1. Sr2Hg4AlInSi2 (C2): DFT (r2SCAN) mean distance from the Hg site to its first shell of neighbours 2.817 Å
2. monoclinic PbHgSTe (Cm, #8): DFT (PBEsol) mean distance from the Hg site to its first shell of neighbours 2.890 Å